At the ωB97M(2)//PBE0-D3(BJ) level, the gas-phase reaction SiHBr3 → SiHBr2 + Br (remark: not checked against measurements) shows a Δ_rH(298 K) of 381.1 kJ mol⁻¹.

At the HSE06 on r²SCAN geometries level, a Ga atom (neighbours O at 1.83, 1.85, 1.85 and 1.94 Å; nearest metal Zn at 2.86 Å; 4.21 Å from the defect) at an O vacancy holding two H (charge +1; as H2; the missing O was bonded to 2 In and 1 Ga; nearest metals In at 2.1 Å, Ga at 2.3 Å, In at 3.0 Å, Ga at 3.7 Å and Ga at 3.8 Å) in amorphous-phase InGaZnO₄ (remark: a learned potential made the glass; it may ionize in a larger cell; this form is never the stable one in HSE06) shows a site-projected s spin magnetisation (PAW sphere) of 0.006 electrons, a l = 1 projected spin population in the atom's PAW augmentation sphere of 0.003 electrons and a d-orbital spin population in the atom's PAW sphere of 0.000 electrons.